Simulation summary

With r2SCAN, we obtain for amorphous Zn58Ga26Sn16 oxide (remark: a learned potential made the glass) a static dielectric constant of 12.6. Calculations on amorphous 48ZnO–39SnO2–13ZrO2 (mol%) with r2SCAN (remark: a learned potential made the glass) yield a static dielectric constant of 15.8.